Calculated properties

gaseous CH4 (name: methane) was studied in B2GP-PLYP-D3(BJ)//ωB97X-D3(BJ), where its vertical ionization energy equals 14.24 eV and its adiabatic ionization energy equals 12.48 eV.
Within BEEF-vdW on rescaled rev-vdW-DF2 geometries, F-doped Pt(111) (one substitutional F in the topmost layer) (F shifts off the site during geometry optimization) (remark: the same calculation in rev-vdW-DF2 missed its lab check on pure metals) is found to have a substitution energy (F taken from gaseous HF minus ½ H2, Pt returned to solid Pt) of 1.38 eV and a segregation energy (from the like site 4.6 Å deep, negative if this site is favored) of -1.52 eV.
Within a collision-limit estimate on ωB97M(2)//PBE0-D3(BJ), the gas-phase reaction GeH(NMe2)3 → GeH(NMe2)2 + NMe2 (remark: not checked against measurements) is found to have a log10 of an upper bound on the high-pressure rate constant in s⁻¹ (200 °C) of -14.2, a log10 of an upper bound on the high-pressure rate constant in s⁻¹ (300 °C) of -8.1 and a log10 of an upper bound on the high-pressure rate constant in s⁻¹ (400 °C) of -3.9.
Within PBE0-D3(BJ) on r²SCAN+rVV10 geometries, the reaction Hf-O + HF → Hf-F + H-O of one molecule with one Hf-O bond in amorphous-phase Hf$_2$Si$_2$O$_5$N$_2$ (at one 1.89 Å bond picked as typical, with the attacked Hf bonded to 3 O and 2 N, and the leaving O to 1 Si and 1 Hf at an angle of 157° to the bond) (remark: the same calculation in r2SCAN+rVV10 missed its lab check on reaction energies; a learned potential made the glass; the search is unsure in glasses with a metal; the attacked bond doesn't fully break) is found to have a reaction energy (from the free gas and the empty glass, negative if favourable) of -0.12 eV.
Within LC-ωPBE-D3(BJ)/SMD//B3LYP-D4, SiF$_3$–OSiH$_3$ + H$_3$O⁺(aq) (Si–O acid hydrolysis, SiO$_2$ cluster model) (explicit solvation by 3 further H2O, 1 mol dm⁻³ etchant, by an associative mechanism) (remark: this method missed its lab check; the change with temperature is unreliable; probably too high, as the hydronium must stay beside the bond) is found to have a log10 of the Eyring rate per bond in s⁻¹ (80 °C, 1 mol/L of etchant) of 0.9 and a log10 of the Eyring rate per bond in s⁻¹ (160 °C, 1 mol/L of etchant) of 1.3.
Within r²SCAN+rVV10, the band of the antisymmetric N-H stretch of hydrogen-bonded NH2 bonded to Si (one mode per cell) on a-Si$_3$N$_4$ with NH$_2$ and NH surface densities of 4.3 and 4.3 nm⁻² (lateral cell size 1.2 nm²) (remark: such values missed their lab check in r2SCAN+rVV10; one small patch, and a learned potential made the glass; rough for a hydrogen-bonded group) is found to have an anharmonic wavenumber (Morse estimate) of 3485 cm-1.
Within r2SCAN meta-GGA, an extra C atom in amorphous W2N (in one cell, at the highest saddle of the easiest endless path, with nearby atoms W 2.04, W 2.05, W 2.09, W 2.13, W 2.50 Å away, without zero-point energy) (remark: not checked against measurements; for H in metallic glasses such barriers are mostly above the measured ones; a learned potential made the glass) is found to have an activation energy of permeation (per atom, from diamond) of 1.97 eV and an activation energy of diffusion of 3.38 eV.
A Zn atom (neighbours O at 1.90, 1.96 and 1.96 Å; nearest metal Zn at 2.69 Å; 2.03 Å from the defect) at an O vacancy (charge +1; the missing O was bonded to 4 Zn; nearest metals Zn at 1.8 Å, Zn at 1.9 Å, Zn at 2.0 Å, Zn at 2.5 Å and Zn at 3.2 Å) in amorphous In-Zn-O with In:Zn = 1:5 was studied in HSE06 on r²SCAN geometries (remark: a learned potential made the glass; this form is never the stable one in HSE06), where its net s spin on the atom (in its PAW sphere) equals 0.024 electrons, its net p spin on the atom (in its PAW sphere) equals 0.030 electrons and its net d spin on the atom (in its PAW sphere) equals 0.008 electrons.
Within HSE06 hybrid DFT, Pb on the Ti site in rutile (O$_2$Ti) (remark: spin-orbit coupling matters here, and is left out; the host's gap is unsure) is found to have a transition level above valence band (0/-2) of 2.71 eV and a transition level below conduction band (0/-2) of 0.70 eV.
Within transition-state theory on optB88-vdW//r²SCAN+rVV10, MoCl5 adsorbed on a full inhibitor layer of 1,2,4-triazole (bound by triazole → C2H3N3*; 2.6 per nm²) on bare Mo(110) (1.54 nm² cell) (remark: not checked against measurements; with estimated vibrations) is found to have a Arrhenius activation energy of molecular desorption (400 °C) of 2.10 eV, a log10 of the rate constant of molecular desorption in s⁻¹ (250 °C) of -2.2, a log10 of the rate constant of molecular desorption in s⁻¹ (400 °C) of 2.4 and a log10 of the rate constant of molecular desorption in s⁻¹ (550 °C) of 5.2.
an isolated Te⁰–Bi⁰ atom pair (lowest-energy state found, separate α and β spatial orbitals) was studied in scalar-relativistic r²SCAN, where its expectation value of S² (0.9 Å apart) equals 0.76, its expectation value of S² (1 Å apart) equals 0.77, its expectation value of S² (1.1 Å apart) equals 0.76, its expectation value of S² (1.2 Å apart) equals 0.76, its expectation value of S² (1.3 Å apart) equals 0.76 and its expectation value of S² (1.4 Å apart) equals 0.76.
the gas-phase formation of MoO(SiH$_3$)F$_3$ and SiH$_3$F from MoOF$_4$ and Si$_2$H$_6$ by silylation was studied in ωB97M-V on a saddle from the learned potential OrbMol-v2 (remark: not checked against measurements; DFT didn't confirm this saddle), where its transition-state electronic energy relative to the separated reactants (singlet path) equals 133.9 kJ/mol.
Within r²SCAN + T-matrix and Boltzmann transport, vanadium on the Sn site in rutile O$_2$Sn (defects of charge +1 at 1 × 10²⁰ cm⁻³, no scattering by free electrons or holes) (remark: this method missed its lab check on dopants that give free carriers; the defect's scattering is probably a little low; the change in the bonds probably reaches beyond the atoms calculated) is found to have a mean phonon-defect scattering rate (1.5 THz) of 0.78 ns⁻¹, a mean phonon-defect scattering rate (2 THz) of 20 ns⁻¹, a mean phonon-defect scattering rate (3 THz) of 33 ns⁻¹, a mean phonon-defect scattering rate (4 THz) of 52 ns⁻¹, a mean phonon-defect scattering rate (6 THz) of 61 ns⁻¹ and a mean phonon-defect scattering rate (8 THz) of 120 ns⁻¹.
Within HSE06 ΔSCF on r²SCAN geometries, the complex formed by an Al substitutional and a C substitutional in α-Ge (at the measured lattice, charge -1, atom: Al with 1 C at 2.06 Å and 3 Ge at 2.50 to 2.51 Å, part of the defect) (remark: such values missed their lab check, which had only other elements; one k-point can split like atoms by about 0.3 eV) is found to have a core-level Al 2p binding-energy shift (relative to Al on Ge's site at charge -1) of 0.54 eV.
Within r2SCAN meta-GGA, an O atom (bonded to 1 In, 2 Ga and 1 Zn at 1.87 to 2.40 Å) in amorphous InGaZnO4 of low density (5.53 g/cm³) (defect-free, quenched sample 8) (remark: such values missed their lab check; a learned potential made the glass) is found to have a quadrupole coupling C_Q of ¹⁷O of 3.44 MHz and a field-gradient asymmetry η of 0.57.
Within scalar-relativistic ωB97M-V, an isolated pair of neutral B and Sc atoms (lowest electronic state found, relative to the separate atoms) (remark: not checked against measurements) is found to have an interaction energy (0.35 Å apart) of 714.8 eV, an interaction energy (0.4 Å apart) of 513.1 eV, an interaction energy (0.45 Å apart) of 381.3 eV, an interaction energy (0.5 Å apart) of 291.1 eV, an interaction energy (0.6 Å apart) of 175.4 eV and an interaction energy (0.7 Å apart) of 104.0 eV.
a 3-atom Cu nanocluster on the Si(100)-(2×1) surface whose dimer atoms are each terminated by one F (putative ground state, reactive adsorption included) was studied in rev-vdW-DF2 (remark: the same calculation in r2SCAN+rVV10 missed its lab check; an atom lies within the surface; it reacts with the surface, and a lower structure may well be missing), where its energy per atom relative to the bulk metal equals 1.17 eV and its binding energy per atom against free atoms (positive if bound) equals 2.43 eV.
Within harmonic transition-state theory on rev-vdW-DF2, the reaction SiH2CH3* → CH3* + SiH2* on Si-terminated MnP-type RhSi(011) (axes b < a < c) (remark: this method missed its lab check on barriers) is found to have a log10 of the forward rate constant in s⁻¹ (200 °C) of 4.5, a log10 of the forward rate constant in s⁻¹ (300 °C) of 6.0, a log10 of the forward rate constant in s⁻¹ (400 °C) of 7.0 and a log10 of the backward rate constant in s⁻¹ (300 °C, per site at unit coverages) of 4.5.
Within HSE06-D3(BJ)//r²SCAN+rVV10, the reaction SiH2Cl* → SiHCl* + H* (decomposition of an adsorbed fragment; the group's H moves to a surface Si atom that is two bonds from its site, and its Si atom bonds to a surface Ge atom that is two bonds from its site) at the two atoms of one dimer (Si-SiH2Cl and Si-Cl) on otherwise bare Si$_{0.5}$Ge$_{0.5}$(001)-2×1 surface, biaxially strained by −2.0% to match the in-plane lattice of Si (2.36 nm² slab cell) (remark: r2SCAN+rVV10 missed its lab check on barriers; a state with two lone dangling bonds may have a lower, spin-polarized form; one random arrangement of the alloy; the saddle may be that of another motion) is found to have an activation barrier of 0.86 eV and a reverse barrier of 1.08 eV.
an adatom of Sb on free-standing pentagonal monolayer PdSe$_2$ was studied in rev-vdW-DF2, where its most stable charge with Fermi level in mid gap equals 0.00 e.
Within HSE06 on r²SCAN+rVV10 geometries, polar orthorhombic (Pca21) ZrO2 with Al on 12.5% of the cation sites, Ge on 6.25% of the cation sites and compensating vacancies on 3.12% of the O sites (stress-free, one quasi-random Zr26Al4Ge2O62 cell) (remark: not checked against measurements; the polar phase is strongly distorted) is found to have a calculated band gap (counting any defect levels) of 5.2 eV.
The etch step (*O)3SiF + HF(g) → (*O)2SiF2 + *OH (HF breaking the Si-O back bond) on (101)-oriented SiO$_2$ in the alpha-cristobalite phase with 4.9 surface F atoms per nm² (periodic slab with a lateral area of 1.63 nm²) was studied in HSE06-D3(BJ)//r²SCAN+rVV10 with a CCSD(T) cluster correction (remark: r2SCAN+rVV10 missed its lab check on barriers), where its activation barrier (from the adsorbed state) equals 1.35 eV, its transition-state energy (relative to the separated reactants) equals 1.19 eV, its reverse barrier equals 0.99 eV and its overall barrier (largest rise from any state to a later one) equals 1.35 eV.
a Si dangling orbital (•Si≡Ge2O) in the near-interface region of HfO$_2$/SiO$_2$ on (001)-oriented Si$_{0.75}$Ge$_{0.25}$ strained to the Si lattice (0.4 Å into the Si0.75Ge0.25 from interface 4, the lower (001) face of Si0.75Ge0.25 against SiO2, total charge 0, reaction: Si-H + H2O → Si-OH + H2) was studied in HISS (remark: one path at one site in one model; more than one step, with one saddle converged; not checked against measurements), where its energy of the transition state relative to the neutral passivated site alone and H2O in the gas equals 1.33 eV.
An O atom (bonded to 1 In, 1 Ga and 1 Zn; to 1 In, 2 Ga and 1 Zn without the defect; 3.14 Å from the defect) at an O vacancy holding one H (charge +1; as H on metal; the missing O was bonded to 1 In, 1 Ga and 1 Zn; nearest metals Zn at 1.7 Å, Ga at 2.0 Å, In at 2.6 Å, Ga at 3.1 Å and Ga at 3.2 Å) in amorphous 1:3:2 indium-gallium-zinc oxide was studied in LAK on r²SCAN geometries (remark: such values missed their lab check; a learned potential made the glass), where its quadrupole coupling C_Q of ¹⁷O equals -2.71 MHz.